Calculated properties

According to r2SCAN meta-GGA, an O atom (bonded to 2 Ga and 2 Zn; 3.53 Å from the defect) at interstitial H (charge -1; as a hydroxyl; nearest metals Ga at 2.4 Å, Ga at 2.4 Å, Ga at 2.5 Å, In at 2.6 Å and Ga at 2.8 Å) in amorphous oxide with a metal composition of In:Ga:Zn = 1:4:1 (remark: not checked against measurements; a learned potential made the glass; metals trap two of the electrons, and in HSE06 such forms are almost never as stable as charge +1; includes a lasting rearrangement of the glass; without the cell's charged background, about 0.2 eV higher per unit of positive charge; with the core hole its sign may differ) has an initial-state oxygen 1s core-electron binding energy minus its mean value in the film without defects of 0.12 eV and an initial-state ΔBE(O 1s) vs. the same atom without the defect of -0.33 eV. At the r2SCAN on HSE06 geometries level, the Sn$_{\mathrm{C}}$-Va$_{\mathrm{C}}$ complex in diamond (carbon) (q = -1, S = 1/2, ~C_2h) shows a spin population summed over all C atoms of 0.99 electrons and a spin population summed over all Sn atoms of 0.01 electrons.